DFT results

PBE0-D3(BJ)//ωB97X-D3(BJ) run on pre-reactive complex in the gas-phase insertion reaction of MoCl5 with SiH2 to give Mo(SiH2Cl)Cl4, doublet spin state (remark: not checked against measurements) finished: H_rel (298 K, separated reactants as zero) = -146.0 kJ mol⁻¹
r²SCAN+rVV10 run on OH-terminated amorphous InGaZnO4 (6.9 OH nm⁻²), Zn atom (bonded to 2 Cl, and to 2 O of the surface) of intact adsorbed ZnCl2, adsorbed at a surface density of 0.86 × 10¹⁴ per cm² (remark: one small patch, and a learned potential made the glass; the surface is metastable, as it has a lower form; a bond of the surface opens) finished: shortest Zn–Cl bond length = 2.23 angstrom, d_max(Zn–Cl) = 2.27 angstrom, minimum Zn–O bond distance to the substrate = 1.93 angstrom, distance from Zn to the farthest surface O atom bonded to it = 2.11 angstrom, z − z(top heavy atom of the adsorbate-free surface) = -0.8 angstrom
transition-state theory on ωB97M-V//r²SCAN+rVV10 run on alpha-cristobalite SiO2 (101) surface, single silanol coverage 4.9 /nm², reaction O-InMe2* + O3 → O-InMe(CH2-OOOH)* (oxidant's insertion; following O-H* + InMe3 → O-InMe2* + CH4; the grafted In is bonded to one O and one OH of the surface), surface cell area 1.63 nm² (remark: not checked against measurements; an electron probably moves on adsorption; one determinant describes ozone poorly; the surface has already gained unpaired spins) finished: base-10 logarithm of the rate constant (s⁻¹) at 100 °C, with the adsorbed state as the initial state = -0.5, base-10 logarithm of the rate constant (s⁻¹) at 200 °C, with the adsorbed state as the initial state = 2.4, base-10 logarithm of the rate constant (s⁻¹) at 300 °C, with the adsorbed state as the initial state = 4.2, base-10 logarithm of the rate constant (s⁻¹) at 400 °C, with the adsorbed state as the initial state = 5.5
r²SCAN+rVV10 run on LaF3(0001), top La atom (originally bonded to 9 F) carrying 1 Me2amd (the surface has 1 F fewer; Me2amd = N,N'-dimethylacetamidinate), 1.33 nm² cell finished: Bader charge q of the lanthanum atom = 2.36 e, total net charge on the ligands (Bader) = -0.66 e, outward movement of the La atom = 0.06 angstrom, d_min(La–surface) = 2.41 angstrom, no. of La-surface bonds left = 8
rev-vdW-DF2 run on H–Si(111) (one H on each surface Si), ordered monolayer of the alkene C8H8 (Si-H* + R-CH=CH2 → Si-CH2CH2R*, R = phenyl), molecules packed at 5.21 per nm², 2 to a cell (remark: not checked against measurements) finished: ΔE_rxn per molecule (vs uncoated surface + gas, negative if favourable) = -1.40 eV, monolayer formation energy per unit area from the uncoated surface and the gas (negative if favourable) = -7.3 eV/nm²
ωB97M-V//ωB97X-D3(BJ) run on gas-phase ion-pair formation e⁻ + Zr(CH2SiMe3)Cl3 → ZrCl3⁻ + CH2SiMe3⁺ (rearranged) + e⁻ (remark: not checked against measurements; a ground state's spin is unsure) finished: E_th (thermochemical, 0 K) = 8.09 eV
rev-vdW-DF2//r²SCAN+rVV10 run on rearranged form of bare β-Si3N4(0001), after replacing 4.0 N per nm² by 3 Cl each, removal of one surface atom as SiCl4(g), 1.50 nm² cell (remark: not checked against measurements; a rebuilt layer, which a real surface needn't reach; an upper bound) finished: energy required for removal at the least strongly held site found, any ligands being taken from the surface = 2.53 eV
r²SCAN+rVV10 run on a shorted capacitor of wurtzite AlN (0001) between Zr-ended ZrB2(0001) electrodes, 8 cation planes thick, AlB2-type ZrB2 strained to fit the film, abrupt single-domain model, planes counted from the interface that the polarization points away from (remark: not checked against measurements) finished: out-of-plane polar displacement of cations relative to anions in cation layer 7 = 0.62 angstrom, out-of-plane polar displacement of cations relative to anions in cation layer 8 = 0.64 angstrom